First-principles data

A F–Li defect pair (F_i–Li_Ga) in alpha-GaN (overall spin moment 0 μB when the defect charge is -1, 1 μB when it is -2) was studied in DD-r2SCAN, where its mass-weighted lattice relaxation ΔQ between the -1 and -2 charge states equals 6.03 amu^½ Å and its max. atomic displacement, -1/-2 equals 1.25 Å.

interstitial O at the interfaces of SiO2 on both polar surfaces of Al0.25Ga0.75N (0.5 Å into the amorphous SiO2 from interface 2, the N face, (000-1), of Al0.25Ga0.75N against SiO2, bonded to 1 Ga + 1 Si at charge +2, bonded to 1 Ga + 1 Si at charge -2) was studied in HSE06 hybrid DFT (remark: one site in one model; includes a wider rearrangement of the stack; the defect moves or rebonds away from this site; an unsure charge correction; its depth differs with its charge; this method missed its lab check; includes rebonding), where its 1D configuration coordinate offset ΔQ, charge states 0/-2 equals 13.4 amu^½ Å.

interstitial O near the a-HfO2/a-In2O3 interface (distance to interface 2 = 5.0 Å, in a-In2O3, local coordination 2 In + 1 O at q = +2, 3 In at q = -2) was studied in HSE06 hybrid DFT (remark: one site in one model; the glass itself may hold the carrier; includes a wider rearrangement of the stack; the defect moves or rebonds away from this site; not converged with the cell's size; its depth differs with its charge; this method missed its lab check; includes rebonding), where its 1D configuration coordinate offset ΔQ, charge states +2/0 equals 40.7 amu^½ Å.

Within HISS, a Fe substitutional on Hf (Fe_Hf) in hafnon (HfSiO4) (M_tot = 7 μ_B at q = +1, M_tot = 6 μ_B at q = 0, metastable state at q = +1) (remark: the spin is unsure) is found to have a mass-weighted lattice relaxation ΔQ between the +1 and 0 charge states of 3.22 amu^½ Å and a max. atomic displacement, +1/0 of 0.21 Å.

Within HSE06 hybrid DFT, missing O atom near the interface of a HfO2 film on GaAs(110) (0.8 Å into the amorphous HfO2 from interface 1, the upper (110) face of GaAs against HfO2, at a site bonded to 1 Ga + 2 Hf) (remark: one site in one model; one charge is only metastable; a lower structure may be missing; this method missed its lab check; includes rebonding) is found to have a 1D configuration coordinate offset ΔQ, charge states +2/0 of 10.8 amu^½ Å.

Within HISS, a H–Ti defect pair (H_i–Ti_Si) in β-Si3N4 (space group P6_3/m) (overall spin moment 0 μB when the defect charge is -1, 1 μB when it is -2) is found to have a mass-weighted lattice relaxation ΔQ between the -1 and -2 charge states of 1.11 amu^½ Å and a max. atomic displacement, -1/-2 of 0.10 Å.

Within DD-r2SCAN, a Mg substitutional on Zr (Mg_Zr) in monoclinic ZrO2 (overall spin moment 2 μB when the defect charge is +2, 1 μB when it is +1) (remark: the same atoms are lower as another defect) is found to have a mass-weighted lattice relaxation ΔQ between the +2 and +1 charge states of 2.65 amu^½ Å and a max. atomic displacement, +2/+1 of 0.16 Å.

A vacancy–S defect pair (V_C–S_C) in 4H-SiC (hk configuration on C sites, total magnetic moment 1 μ_B for q = +3 and 0 μ_B for q = +2) was studied in r2SCAN meta-GGA (remark: the pair isn't bound at some charges), where its mass-weighted lattice relaxation ΔQ between the +3 and +2 charge states equals 1.42 amu^½ Å and its max. atomic displacement, +3/+2 equals 0.13 Å.

Within r2SCAN meta-GGA, Bi on Ge's site next to C on Ge's site in diamond-cubic Ge (space group Fd-3m) (net spin 0 μB at charge +1 and 1 μB at charge 0) is found to have a mass-weighted lattice relaxation ΔQ between the +1 and 0 charge states of 2.80 amu^½ Å and a max. atomic displacement, +1/0 of 0.27 Å.

Within r2SCAN meta-GGA, a vacancy of Zr in ZrSiO4 (space group I41/amd) (net spin 0 μB at charge 0 and 1 μB at charge -1, in a metastable form at charge -1) (remark: the spin is unsure; one charge is never the lowest (negative U)) is found to have a mass-weighted lattice relaxation ΔQ between the 0 and -1 charge states of 4.44 amu^½ Å and a max. atomic displacement, 0/-1 of 0.55 Å.

An As substitutional on N (As_N) in wurtzite AlN (overall spin moment 2 μB when the defect charge is +2, 1 μB when it is +1) was studied in HISS (remark: the spin is unsure), where its mass-weighted lattice relaxation ΔQ between the +2 and +1 charge states equals 1.56 amu^½ Å and its max. atomic displacement, +2/+1 equals 0.14 Å.

A H–vacancy defect pair (H_i–V_C) in diamond (C) (overall spin moment 0 μB when the defect charge is +1, 1 μB when it is 0) was studied in r2SCAN meta-GGA (remark: may be a broken-symmetry spin state), where its mass-weighted lattice relaxation ΔQ between the +1 and 0 charge states equals 0.33 amu^½ Å and its max. atomic displacement, +1/0 equals 0.05 Å.

A Pd substitutional on Ga (Pd_Ga) in zinc-blende GaP (overall spin moment 3 μB when the defect charge is 0, 2 μB when it is -1) was studied in DD-r2SCAN (remark: the spin is unsure), where its mass-weighted lattice relaxation ΔQ between the 0 and -1 charge states equals 2.50 amu^½ Å and its max. atomic displacement, 0/-1 equals 0.13 Å.

Within r2SCAN meta-GGA, a vacancy–Te defect pair (V_Ga–Te_As) in zinc-blende GaAs (overall spin moment 1 μB when the defect charge is -1, 0 μB when it is -2) (remark: depends on the cell's size) is found to have a mass-weighted lattice relaxation ΔQ between the -1 and -2 charge states of 1.96 amu^½ Å and a max. atomic displacement, -1/-2 of 0.09 Å.

Zn on Si's site next to interstitial Cr in diamond cubic Si (space group Fd-3m) (net spin 4 μB at charge 0 and 5 μB at charge -1) was studied in HSE06 hybrid DFT, where its mass-weighted lattice relaxation ΔQ between the 0 and -1 charge states equals 1.36 amu^½ Å and its max. atomic displacement, 0/-1 equals 0.09 Å.

Within HSE06 hybrid DFT, near-interface N_O in an a-HfO2/a-InGaZn4O7 stack (mixed Ga/In/Zn coordination (1/1/2), 1.9 Å inside a-InGaZn4O7 from interface 2) (remark: one site in one model; the glass itself may hold the carrier; a nearby site is lower; a lower state of another sort isn't counted; includes a wider rearrangement of the stack; not converged with the cell's size; this method missed its lab check; includes rebonding) is found to have a 1D configuration coordinate offset ΔQ, charge states +5/-1 of 47.3 amu^½ Å.